| Crystal | Space group | Case | Functional | Result |
|---|---|---|---|---|
| Tl3SO4F | P-43m | on the lattice of Cs3SO4F | HSE06 | nearest-neighbor distance averaged over all atoms 2.149 angstrom; avg. NN distance at the Tl site (6 neighbors) 3.081 angstrom |
| Ba2SrAl2As4 | C2/m | on the lattice of Ba2CaAl2As4 | r2SCAN | nearest-neighbor distance averaged over all atoms 2.692 angstrom; avg. NN distance at the Sr site (10 neighbors) 3.263 angstrom |
| Li2TlSbO4 | I-42m | on the lattice of Li2TlAsO4 | r2SCAN | nearest-neighbor distance averaged over all atoms 2.014 angstrom; avg. NN distance at the Sb site (4 neighbors) 1.882 angstrom |
| 2H-silicon carbide | P6_3mc | +3.6% shear strain between [11-20] and [1-100] | r2SCAN | nearest-neighbor distance averaged over all atoms 1.871 angstrom; minimum distance from Si to its nearest neighbors 1.871 angstrom; largest Si–ligand distance in the first coordination shell 1.896 angstrom |
| scandia (Sc2O3) | Pbcn | on the lattice of In2O3 | r2SCAN | nearest-neighbor distance averaged over all atoms 2.115 angstrom; avg. NN distance at the Sc site (6 neighbors) 2.195 angstrom |
| TaVGa2 | Amm2 | +1.6% biaxial strain in the (001) plane, other dimensions held | r2SCAN | nearest-neighbor distance averaged over all atoms 2.509 angstrom; minimum distance from V to its nearest neighbors 2.583 angstrom; largest V–ligand distance in the first coordination shell 3.372 angstrom |
| LiTlZrF6 | P312 | on the lattice of LiTlTiF6 | r2SCAN | nearest-neighbor distance averaged over all atoms 2.060 angstrom; avg. NN distance at the Zr site (6 neighbors) 2.007 angstrom |
| Hf4Ga2CN | P-3m1 | on the lattice of Ti4Ga2CN | r2SCAN | nearest-neighbor distance averaged over all atoms 2.291 angstrom; avg. NN distance at the Hf site (3 neighbors) 2.154 angstrom |